We ran r2SCAN, from the Fermi surface on Ca5GeSnTe3 in Amm2 and found that its average plasma frequency is 1.46 eV.
We ran r2SCAN+rVV10 on Mo4O14Zr in P-1 and found that its lowest optical phonon frequency at Γ is 36 cm-1, its max. Gamma-point phonon frequency (incl. LO/TO splitting) is 1003 cm-1 and its out-of-plane static relative permittivity εr is 25.02.
We ran r2SCAN+U on Al4CrMgNa6O12 in Pc and found that its average volume per atom is 12.7 Å³ per atom.
We ran strained cells' stresses (r2SCAN) on monoclinic copper germanium sulfide and found that its longitudinal modulus CL as entered in AMSET is 131 GPa.